Relaxed structures from a DFT study of O on C's site at the intrinsic stacking fault on (111) in SiC (F-43m)

They can include metastable forms, forms that only their symmetry keeps from distorting, and reference structures, such as a clean host or a free molecule. Many lattices were held, and may come from another functional. Learned potentials proposed many of the starting structures, and made any amorphous part.

A periodic cell with the fault and a point defect at one site (131 C, 1 O and 132 Si atoms), relaxed in r2SCAN:
264
Lattice="9.2362 -5.3325 0 0 10.6651 0 0 0 27.6685" pbc="T T T"
C 7.695 -2.665 1.874
C 0 0.001 1.872
C 3.078 0.001 1.874
C 6.155 0.001 1.873
C 9.234 0.001 1.874
C 1.538 2.667 1.874
C 4.617 2.667 1.873
C 7.697 2.667 1.874
C 3.078 5.332 1.873
C 6.157 5.334 1.874
C 1.538 7.998 1.874
C 4.617 7.998 1.874
Si 6.156 -3.555 2.504
Si 9.234 -3.553 2.501
Si 1.539 -0.89 2.501
Si 4.616 -0.89 2.501
Si 7.694 -0.887 2.502
Si 3.078 1.778 2.502
Si 6.157 1.78 2.501
Si 9.235 1.778 2.504
Si 1.537 4.444 2.501
Si 4.619 4.444 2.501
Si 7.697 4.445 2.502
Si 3.078 7.109 2.502
C 6.156 -3.555 4.39
C 9.233 -3.553 4.384
C 4.616 -0.891 4.384
C 7.692 -0.887 4.385
C 3.078 1.778 4.387
C 6.158 1.78 4.384
C 9.235 1.778 4.39
C 1.536 4.445 4.384
C 4.62 4.445 4.384
C 7.699 4.446 4.385
C 3.078 7.107 4.385
C 1.539 9.774 4.384
Si 7.698 -4.443 5.016
Si 6.155 -1.775 5.016
Si 9.231 -1.775 5.008
Si 1.533 0.886 5.007
Si 4.623 0.886 5.007
Si 7.693 0.889 5.016
Si 3.078 3.562 5.008
Si 6.16 3.558 5.008
Si 1.54 6.22 5.016
Si 4.616 6.22 5.016
Si 0 8.89 5.016
Si 3.078 8.884 5.008
C 6.158 -1.778 6.905
C 9.232 -1.775 6.893
C 1.526 0.882 6.888
C 4.629 0.882 6.888
C 7.697 0.889 6.905
C 3.078 3.57 6.888
C 6.159 3.557 6.892
C 9.234 3.554 6.905
C 1.538 6.223 6.905
C 4.618 6.223 6.905
C 7.694 6.222 6.905
C 3.078 8.884 6.893
Si 4.618 -2.664 7.525
Si 7.697 -2.667 7.525
Si 3.078 0.014 7.507
Si 6.159 -0.001 7.519
Si 1.55 2.66 7.507
Si 4.605 2.66 7.507
Si 7.695 2.665 7.525
Si 0.001 5.333 7.525
Si 3.078 5.336 7.52
Si 6.155 5.332 7.525
Si 9.233 5.331 7.52
Si 1.538 8.001 7.525
C 4.618 -2.667 9.421
C 7.695 -2.666 9.421
C 0.003 0.003 9.421
C 3.078 -0.049 9.401
C 6.153 0.002 9.421
C 9.235 0.002 9.421
C 1.496 2.691 9.401
C 4.661 2.692 9.401
C 7.697 2.667 9.421
C 3.078 5.329 9.421
C 6.157 5.334 9.421
C 1.538 7.999 9.421
Si 3.079 1.779 9.557
Si 6.156 -3.555 10.033
Si 9.233 -3.549 10.039
Si 4.614 -0.893 10.04
Si 7.7 -0.89 10.039
Si 6.159 1.783 10.039
Si 9.235 1.778 10.033
Si 1.532 4.444 10.04
Si 4.623 4.444 10.039
Si 7.693 4.443 10.039
Si 3.078 7.115 10.039
Si 1.542 9.772 10.039
C 6.157 -3.554 11.933
C 1.556 -0.862 11.937
C 4.6 -0.863 11.936
C 7.696 -0.888 11.934
C 0.03 1.78 11.936
C 6.126 1.781 11.936
C 1.551 4.417 11.936
C 4.604 4.416 11.936
C 7.696 4.444 11.934
C -0.001 7.111 11.933
C 3.078 7.111 11.934
O 3.077 1.777 12.21
Si 7.704 -4.446 12.568
Si 6.155 -1.769 12.568
Si 9.233 -1.776 12.564
Si 1.492 0.863 12.618
Si 4.664 0.861 12.618
Si 7.688 0.887 12.568
Si 3.077 3.61 12.617
Si 6.159 3.557 12.565
Si 1.545 6.217 12.568
Si 4.611 6.217 12.568
Si 0 8.896 12.568
Si 3.078 8.886 12.564
C 7.698 -4.442 14.46
C 3.077 -1.778 14.46
C 6.154 -1.776 14.46
C 9.235 -1.777 14.46
C 1.54 0.891 14.477
C 4.615 0.89 14.476
C 7.694 0.891 14.46
C 3.078 3.554 14.476
C 6.157 3.556 14.46
C 1.538 6.22 14.46
C 4.618 6.22 14.46
C 0.001 8.889 14.46
Si 6.156 -3.555 15.092
Si 9.228 -3.55 15.102
Si 4.617 -0.896 15.102
Si 7.694 -0.887 15.093
Si 3.078 1.778 15.117
Si 6.163 1.783 15.102
Si 9.235 1.778 15.092
Si 1.531 4.448 15.102
Si 4.624 4.448 15.102
Si 7.698 4.446 15.093
Si 3.078 7.109 15.093
Si 1.539 9.769 15.102
C 6.157 -3.554 16.983
C 9.235 -3.554 16.987
C 1.539 -0.889 16.987
C 4.617 -0.889 16.987
C 7.695 -0.888 16.983
C 3.078 1.778 16.995
C 6.157 1.779 16.987
C 9.235 1.778 16.983
C 1.538 4.444 16.987
C 4.618 4.445 16.987
C 7.696 4.445 16.983
C 3.078 7.11 16.983
Si 7.695 -4.444 17.614
Si 6.157 -1.778 17.614
Si 9.234 -1.776 17.616
Si 1.536 0.888 17.618
Si 4.619 0.888 17.619
Si 7.697 0.889 17.614
Si 3.078 3.558 17.618
Si 6.158 3.557 17.615
Si 9.234 3.555 17.614
Si 1.538 6.223 17.614
Si 4.617 6.223 17.614
Si 3.078 8.887 17.615
C 7.695 -4.443 19.495
C 3.078 -1.777 19.496
C 6.157 -1.777 19.496
C 9.235 -1.777 19.496
C 1.538 0.889 19.498
C 4.618 0.889 19.498
C 7.696 0.889 19.495
C 3.078 3.556 19.498
C 6.157 3.556 19.496
C 9.235 3.555 19.496
C 1.538 6.223 19.496
C 4.617 6.222 19.496
Si 9.234 -5.332 20.126
Si 4.617 -2.666 20.126
Si 7.696 -2.666 20.126
Si 3.078 0 20.127
Si 6.158 0 20.127
Si 1.538 2.667 20.127
Si 4.617 2.667 20.127
Si 7.696 2.667 20.126
Si -0.001 5.334 20.126
Si 3.078 5.334 20.127
Si 6.156 5.334 20.126
Si 1.538 8 20.126
C 9.235 -5.332 22.008
C 4.617 -2.666 22.008
C 7.696 -2.666 22.008
C 3.078 0 22.008
C 6.157 0 22.008
C 1.538 2.667 22.008
C 4.617 2.667 22.008
C 7.696 2.667 22.008
C -0.001 5.333 22.008
C 3.078 5.334 22.008
C 6.156 5.333 22.008
C 1.538 8 22.008
Si 6.157 -3.554 22.638
Si 9.235 -3.554 22.638
Si 1.538 -0.888 22.638
Si 4.617 -0.888 22.638
Si 7.697 -0.888 22.638
Si 3.078 1.778 22.638
Si 6.157 1.778 22.638
Si 1.538 4.445 22.638
Si 4.617 4.444 22.638
Si 7.696 4.444 22.638
Si -0.001 7.111 22.638
Si 3.078 7.111 22.638
C 6.157 -3.554 24.519
C 1.539 -0.888 24.519
C 4.617 -0.888 24.519
C 7.696 -0.888 24.519
C -0.001 1.778 24.519
C 3.078 1.778 24.519
C 6.157 1.778 24.519
C 1.539 4.444 24.519
C 4.617 4.444 24.519
C 7.696 4.444 24.519
C -0.001 7.111 24.519
C 3.078 7.111 24.519
Si 7.696 -4.443 25.149
Si 3.078 -1.777 25.149
Si 6.157 -1.777 25.149
Si 1.538 0.889 25.149
Si 4.617 0.889 25.149
Si 7.696 0.889 25.149
Si -0.001 3.556 25.149
Si 3.078 3.556 25.149
Si 6.157 3.556 25.149
Si 1.539 6.222 25.149
Si 4.617 6.222 25.149
Si -0.001 8.888 25.149
C 7.696 -4.443 27.031
C 3.078 -1.777 27.031
C 6.156 -1.777 27.03
C 9.235 -1.777 27.031
C 1.539 0.889 27.03
C 4.617 0.889 27.03
C 7.696 0.89 27.03
C 3.078 3.555 27.03
C 6.157 3.556 27.031
C 1.538 6.222 27.03
C 4.617 6.222 27.03
C -0.001 8.888 27.03
Si 4.618 -2.666 27.66
Si 7.695 -2.666 27.66
Si -0.001 0.001 27.659
Si 3.078 0.001 27.66
Si 6.156 0.001 27.659
Si 9.235 0.001 27.66
Si 1.539 2.667 27.66
Si 4.617 2.667 27.66
Si 7.697 2.667 27.66
Si 3.078 5.333 27.659
Si 6.157 5.334 27.66
Si 1.538 7.999 27.66

A periodic cell with the fault and a point defect at one site (131 C, 1 O and 132 Si atoms), relaxed in r2SCAN:
264
Lattice="9.2362 -5.3325 0 0 10.6651 0 0 0 27.6685" pbc="T T T"
C 4.618 -2.667 1.874
C 7.697 -2.667 1.873
C 0 0 1.873
C 3.078 0 1.873
C 6.157 0 1.874
C 1.539 2.666 1.873
C 4.618 2.666 1.873
C 7.697 2.666 1.874
C 0 5.332 1.874
C 3.079 5.332 1.874
C 6.157 5.332 1.874
C 1.539 7.998 1.873
Si 6.158 -3.555 2.502
Si 4.619 -0.889 2.501
Si 7.696 -0.889 2.5
Si -0.001 1.777 2.5
Si 3.079 1.777 2.501
Si 6.157 1.777 2.5
Si 1.54 4.444 2.501
Si 4.617 4.443 2.5
Si 7.698 4.444 2.501
Si 0.001 7.11 2.502
Si 3.078 7.109 2.5
Si 1.539 9.776 2.5
C 6.158 -3.555 4.389
C 1.54 -0.889 4.388
C 4.618 -0.889 4.388
C 7.697 -0.889 4.389
C 0 1.777 4.388
C 3.079 1.777 4.388
C 6.158 1.777 4.389
C 1.54 4.444 4.388
C 4.618 4.444 4.389
C 7.697 4.444 4.388
C 0 7.11 4.389
C 3.079 7.11 4.389
Si 7.697 -4.444 5.013
Si 3.08 -1.777 5.014
Si 6.157 -1.778 5.013
Si 1.54 0.889 5.014
Si 4.618 0.888 5.013
Si 7.698 0.889 5.014
Si 0.001 3.555 5.014
Si 3.079 3.554 5.013
Si 6.158 3.555 5.014
Si 1.539 6.221 5.013
Si 4.619 6.222 5.014
Si 0 8.887 5.013
C 7.697 -4.444 6.903
C 3.08 -1.777 6.903
C 6.158 -1.777 6.903
C 1.54 0.889 6.903
C 4.619 0.889 6.903
C 7.698 0.889 6.903
C 0.001 3.555 6.903
C 3.079 3.555 6.903
C 6.158 3.555 6.903
C 1.54 6.222 6.903
C 4.619 6.221 6.903
C 0.001 8.888 6.903
Si 4.619 -2.666 7.526
Si 7.698 -2.666 7.527
Si 0.001 0 7.527
Si 3.079 0 7.526
Si 6.159 0 7.527
Si 1.54 2.666 7.526
Si 4.619 2.667 7.527
Si 7.697 2.666 7.526
Si 0.001 5.332 7.526
Si 3.08 5.333 7.527
Si 6.158 5.332 7.526
Si 1.541 7.999 7.527
C 4.62 -2.666 9.418
C 7.698 -2.666 9.418
C 0.001 0 9.418
C 3.08 0 9.418
C 6.159 0 9.418
C 1.54 2.667 9.418
C 4.619 2.667 9.418
C 7.698 2.667 9.418
C 0.001 5.333 9.418
C 3.08 5.333 9.418
C 6.158 5.333 9.418
C 1.54 7.999 9.418
Si 6.159 -3.555 10.04
Si 1.54 -0.889 10.039
Si 4.62 -0.888 10.04
Si 7.698 -0.889 10.039
Si 0.001 1.778 10.039
Si 3.08 1.778 10.039
Si 6.158 1.777 10.039
Si 1.541 4.444 10.04
Si 4.619 4.444 10.039
Si 7.698 4.444 10.04
Si 0.001 7.111 10.04
Si 3.08 7.111 10.039
C 6.159 -3.555 11.932
C 1.541 -0.889 11.932
C 4.619 -0.888 11.932
C 7.699 -0.889 11.932
C 0.001 1.778 11.932
C 3.08 1.778 11.931
C 6.158 1.778 11.932
C 1.541 4.444 11.933
C 4.619 4.444 11.932
C 7.698 4.444 11.932
C 0.001 7.111 11.932
C 3.08 7.111 11.932
Si 7.698 -4.443 12.558
Si 3.08 -1.777 12.559
Si 6.159 -1.778 12.558
Si 1.541 0.889 12.554
Si 4.619 0.889 12.558
Si 7.698 0.889 12.557
Si 0.001 3.555 12.559
Si 3.08 3.555 12.558
Si 6.158 3.555 12.558
Si 1.54 6.222 12.558
Si 4.619 6.222 12.557
Si 0.001 8.888 12.558
C 7.699 -4.443 14.458
C 3.079 -1.777 14.458
C 6.158 -1.777 14.454
C 1.54 0.889 14.454
C 4.618 0.889 14.458
C 7.698 0.889 14.453
C 0.001 3.554 14.458
C 3.079 3.554 14.458
C 6.159 3.555 14.454
C 1.54 6.221 14.454
C 4.619 6.221 14.453
C 0.002 8.888 14.458
Si 6.157 -3.555 15.081
Si 1.54 -0.889 15.077
Si 4.62 -0.89 15.083
Si 7.697 -0.888 15.081
Si 0.001 1.777 15.077
Si 3.08 1.777 15.077
Si 6.16 1.778 15.081
Si 1.54 4.445 15.083
Si 4.62 4.445 15.081
Si 7.696 4.443 15.083
Si 0 7.109 15.081
Si 3.08 7.108 15.081
C 6.158 -3.556 16.975
C 1.539 -0.884 16.991
C 4.619 -0.89 16.977
C 7.697 -0.889 16.975
C 0.005 1.774 16.992
C 3.074 1.774 16.991
C 6.157 1.776 16.975
C 1.54 4.444 16.978
C 4.618 4.443 16.975
C 7.696 4.443 16.977
C 0 7.11 16.975
C 3.079 7.11 16.975
Si 1.54 0.888 17.524
Si 6.162 -1.781 17.604
Si 9.234 -1.772 17.599
Si 4.625 0.887 17.599
Si 7.697 0.888 17.603
Si 9.232 3.549 17.599
Si 3.081 3.561 17.599
Si 6.154 3.552 17.604
Si 1.539 6.226 17.604
Si 4.618 6.221 17.603
Si 7.69 6.22 17.599
Si 3.083 8.881 17.599
O 1.542 0.886 19.433
C 7.7 -4.437 19.482
C 6.157 -1.779 19.486
C 9.23 -1.785 19.481
C 4.613 0.896 19.481
C 7.696 0.888 19.487
C 3.083 3.547 19.481
C 6.156 3.554 19.486
C 1.538 6.221 19.486
C 4.617 6.22 19.487
C 0.007 8.886 19.481
C 3.069 8.885 19.481
Si 4.624 -2.667 20.126
Si 7.69 -2.664 20.121
Si 6.159 -0.007 20.126
Si 4.623 2.669 20.121
Si 7.689 2.665 20.127
Si 0.003 5.337 20.126
Si 3.074 5.337 20.127
Si 6.153 5.325 20.127
Si 1.539 7.991 20.121
Si 3.198 -0.072 20.163
Si 1.537 2.809 20.164
Si 9.113 5.261 20.165
C 7.697 -2.668 22
C 0.009 0.005 21.996
C 3.067 0.005 21.996
C 6.156 0.001 22.001
C 9.233 -0.002 22.002
C 1.538 2.653 21.997
C 4.616 2.665 22
C 7.697 2.665 22.002
C 3.079 5.331 22.001
C 6.156 5.333 22.002
C 1.538 7.999 22
C 4.615 7.997 22.002
Si 9.233 -3.556 22.639
Si 4.624 -0.893 22.629
Si 7.694 -0.887 22.637
Si 3.08 1.778 22.64
Si 6.159 1.775 22.637
Si 9.233 1.775 22.638
Si 4.617 4.446 22.637
Si 7.69 4.44 22.63
Si 1.539 4.451 22.629
Si 3.079 7.107 22.637
Si 6.154 7.108 22.638
Si 1.537 9.773 22.639
C 6.156 -3.555 24.515
C 9.235 -3.556 24.513
C 4.615 -0.888 24.511
C 7.695 -0.89 24.515
C 3.078 1.776 24.513
C 6.156 1.777 24.515
C 1.538 4.44 24.511
C 4.617 4.442 24.515
C 7.698 4.444 24.511
C -0.001 7.109 24.515
C 3.077 7.109 24.515
C 1.538 9.775 24.513
Si 6.157 -1.779 25.145
Si 9.234 -1.778 25.147
Si 1.539 0.888 25.141
Si 4.617 0.889 25.145
Si 7.697 0.888 25.145
Si 3.079 3.554 25.145
Si 6.156 3.554 25.147
Si 1.538 6.221 25.146
Si 4.618 6.221 25.145
Si 7.694 6.222 25.145
Si -0.001 8.884 25.145
Si 3.078 8.885 25.147
C 3.078 -1.778 27.028
C 6.156 -1.778 27.028
C 1.539 0.888 27.026
C 4.617 0.888 27.028
C 7.696 0.888 27.028
C 0 3.554 27.028
C 3.078 3.554 27.028
C 6.158 3.555 27.028
C 1.539 6.22 27.028
C 4.617 6.221 27.028
C 7.696 6.22 27.028
C -0.001 8.887 27.028
Si 7.697 -2.666 27.656
Si 0 0 27.657
Si 3.077 -0.001 27.656
Si 6.157 0 27.658
Si 9.235 -0.002 27.656
Si 1.538 2.665 27.656
Si 4.619 2.666 27.656
Si 7.696 2.666 27.657
Si 3.079 5.332 27.658
Si 6.157 5.331 27.657
Si 1.54 7.998 27.656
Si 4.617 7.998 27.657

A periodic cell with the fault and a point defect at one site (131 C, 1 O and 132 Si atoms), relaxed in r2SCAN:
264
Lattice="9.2362 -5.3325 0 0 10.6651 0 0 0 27.6685" pbc="T T T"
C 7.692 -2.666 1.875
C 3.074 -0.001 1.876
C 6.154 0 1.876
C 9.233 0 1.876
C 1.535 2.665 1.876
C 4.613 2.665 1.877
C 7.693 2.666 1.877
C 3.075 5.332 1.876
C 6.153 5.332 1.877
C 9.232 5.332 1.875
C 1.536 7.998 1.875
C 4.615 7.998 1.875
Si 9.232 -3.555 2.501
Si 4.615 -0.889 2.501
Si 7.694 -0.889 2.501
Si 3.074 1.777 2.502
Si 6.154 1.777 2.502
Si 9.233 1.777 2.502
Si 1.536 4.443 2.501
Si 4.615 4.443 2.502
Si 7.694 4.444 2.501
Si 3.076 7.11 2.501
Si 6.154 7.11 2.502
Si 1.536 9.776 2.501
C 6.156 -3.555 4.39
C 9.234 -3.555 4.39
C 1.538 -0.889 4.39
C 4.617 -0.889 4.39
C 7.695 -0.888 4.39
C 3.077 1.777 4.391
C 6.156 1.778 4.391
C 9.235 1.778 4.39
C 1.538 4.444 4.39
C 4.617 4.444 4.391
C 7.696 4.444 4.39
C 3.078 7.11 4.39
Si 7.696 -4.443 5.015
Si 3.078 -1.777 5.015
Si 6.157 -1.777 5.016
Si 9.235 -1.777 5.015
Si 1.538 0.889 5.015
Si 4.617 0.889 5.016
Si 7.696 0.889 5.015
Si 3.078 3.555 5.016
Si 6.157 3.555 5.016
Si 9.235 3.555 5.016
Si 1.539 6.222 5.016
Si 4.617 6.222 5.015
C 7.698 -4.443 6.904
C 3.08 -1.777 6.905
C 6.158 -1.777 6.905
C 1.54 0.889 6.905
C 4.619 0.889 6.905
C 7.698 0.89 6.905
C 0.001 3.556 6.904
C 3.079 3.556 6.905
C 6.158 3.556 6.905
C 1.54 6.222 6.905
C 4.619 6.222 6.905
C 0.001 8.888 6.905
Si 4.62 -2.665 7.53
Si 7.698 -2.665 7.529
Si 0.001 0.001 7.53
Si 3.08 0.001 7.53
Si 6.159 0.001 7.53
Si 1.54 2.667 7.53
Si 4.619 2.667 7.529
Si 7.698 2.668 7.53
Si 0.001 5.334 7.53
Si 3.08 5.333 7.53
Si 6.159 5.333 7.53
Si 1.541 8 7.529
C 4.622 -2.665 9.419
C 7.7 -2.665 9.419
C 0.003 0.002 9.42
C 3.082 0.001 9.419
C 6.16 0.001 9.419
C 1.542 2.668 9.419
C 4.621 2.668 9.418
C 7.7 2.669 9.419
C 0.003 5.335 9.419
C 3.082 5.334 9.419
C 6.161 5.334 9.419
C 1.542 8.001 9.419
Si 6.162 -3.553 10.044
Si 1.543 -0.887 10.044
Si 4.621 -0.887 10.044
Si 7.701 -0.887 10.044
Si 0.003 1.779 10.044
Si 3.083 1.78 10.043
Si 6.161 1.78 10.043
Si 1.542 4.446 10.044
Si 4.622 4.446 10.043
Si 7.701 4.446 10.045
Si 0.003 7.113 10.044
Si 3.082 7.113 10.044
C 6.164 -3.552 11.933
C 1.545 -0.885 11.933
C 4.623 -0.886 11.933
C 7.703 -0.887 11.932
C 0.006 1.78 11.933
C 3.085 1.781 11.931
C 6.164 1.781 11.931
C 1.544 4.447 11.933
C 4.625 4.447 11.931
C 7.704 4.448 11.935
C 0.006 7.114 11.933
C 3.084 7.114 11.932
Si 7.704 -4.44 12.566
Si 3.084 -1.773 12.564
Si 6.164 -1.774 12.563
Si 1.546 0.893 12.559
Si 4.626 0.892 12.56
Si 7.704 0.891 12.561
Si 0.006 3.557 12.564
Si 3.086 3.56 12.56
Si 6.164 3.559 12.562
Si 1.545 6.225 12.563
Si 4.624 6.225 12.561
Si 0.007 8.892 12.566
C 7.708 -4.438 14.463
C 3.084 -1.77 14.461
C 6.166 -1.773 14.455
C 1.552 0.896 14.455
C 4.629 0.893 14.453
C 7.707 0.892 14.452
C 0.009 3.556 14.461
C 3.088 3.562 14.452
C 6.167 3.56 14.455
C 1.548 6.226 14.455
C 4.626 6.228 14.452
C 0.011 8.894 14.463
Si 6.164 -3.549 15.086
Si 1.548 -0.877 15.089
Si 4.628 -0.884 15.086
Si 7.705 -0.884 15.087
Si 0.015 1.78 15.089
Si 3.095 1.787 15.073
Si 6.17 1.782 15.083
Si 7.705 4.448 15.091
Si 1.549 4.45 15.086
Si 4.628 4.453 15.083
Si 0.008 7.113 15.086
Si 3.086 7.115 15.087
C 6.166 -3.55 16.974
C 1.551 -0.863 17.005
C 4.629 -0.883 16.977
C 7.708 -0.887 16.978
C 0.027 1.775 17.005
C 3.102 1.791 16.971
C 6.173 1.781 16.972
C 7.706 4.449 16.983
C 1.549 4.451 16.977
C 4.629 4.456 16.972
C 0.009 7.115 16.974
C 3.086 7.119 16.978
Si 1.58 0.912 17.548
Si 7.7 -4.437 17.607
Si 3.09 -1.774 17.603
Si 6.17 -1.777 17.608
Si 4.642 0.895 17.597
Si 7.707 0.892 17.611
Si 0.008 3.563 17.603
Si 3.095 3.573 17.597
Si 6.16 3.557 17.605
Si 1.546 6.232 17.608
Si 4.626 6.229 17.611
Si 0.007 8.888 17.607
O 1.775 1.026 19.38
C 7.657 -4.411 19.469
C 6.157 -1.776 19.489
C 3.063 -1.75 19.484
C 4.63 0.898 19.481
C 7.698 0.876 19.493
C 0.015 3.529 19.484
C 6.144 3.548 19.477
C 3.091 3.562 19.481
C 1.54 6.221 19.489
C 4.607 6.23 19.493
C 0.007 8.839 19.469
Si 4.618 -2.659 20.124
Si 7.694 -2.664 20.117
Si 3.156 -0.012 20.124
Si 6.165 -0.007 20.123
Si 1.566 2.741 20.124
Si 4.626 2.672 20.118
Si 7.682 2.677 20.137
Si 0.005 5.33 20.124
Si 3.076 5.345 20.123
Si 6.159 5.316 20.137
Si 1.539 7.996 20.117
Si 8.805 5.085 20.3
C 7.693 -2.67 22
C 3.057 0.013 21.973
C 6.149 -0.004 22.002
C 9.233 -0.007 22.001
C 1.538 2.643 21.974
C 7.69 2.644 22.017
C 4.615 2.666 22.003
C 3.07 5.33 22.002
C 6.133 5.34 22.017
C 1.533 8 22.001
C 4.608 8.002 22.001
C 0.001 0.002 22.063
Si 9.233 -3.558 22.637
Si 4.611 -0.89 22.618
Si 7.691 -0.889 22.632
Si 3.077 1.778 22.632
Si 6.155 1.768 22.641
Si 9.227 1.769 22.637
Si 1.533 4.441 22.618
Si 4.608 4.449 22.641
Si 7.673 4.432 22.618
Si 3.074 7.107 22.633
Si 6.144 7.108 22.637
Si 1.533 9.778 22.637
C 9.229 -3.554 24.516
C 4.605 -0.888 24.507
C 7.689 -0.889 24.515
C 3.07 1.774 24.511
C 6.147 1.774 24.521
C 9.232 1.774 24.518
C 1.532 4.435 24.507
C 4.608 4.439 24.521
C 7.68 4.436 24.522
C 3.073 7.107 24.515
C 6.151 7.112 24.518
C 1.535 9.773 24.516
Si 6.151 -1.778 25.141
Si 9.226 -1.78 25.144
Si 1.53 0.886 25.137
Si 4.61 0.888 25.144
Si 7.69 0.889 25.141
Si 3.072 3.551 25.144
Si 9.226 3.552 25.142
Si 1.534 6.219 25.141
Si 4.613 6.219 25.141
Si 7.688 6.217 25.142
Si 3.069 8.883 25.144
Si 6.147 3.551 25.151
C 6.15 -1.777 27.028
C 9.23 -1.778 27.03
C 1.533 0.888 27.027
C 4.61 0.887 27.03
C 7.691 0.888 27.03
C 3.071 3.552 27.03
C 6.149 3.552 27.036
C 9.231 3.554 27.029
C 1.535 6.218 27.028
C 4.613 6.22 27.03
C 7.691 6.22 27.029
C 3.074 8.886 27.03
Si 7.691 -2.667 27.653
Si 3.072 -0.002 27.656
Si 6.151 0 27.656
Si 9.231 -0.001 27.656
Si 1.533 2.665 27.656
Si 4.611 2.664 27.657
Si 7.691 2.667 27.657
Si 3.073 5.33 27.656
Si 6.153 5.33 27.657
Si 9.229 5.331 27.655
Si 1.533 7.997 27.653
Si 4.613 7.998 27.656
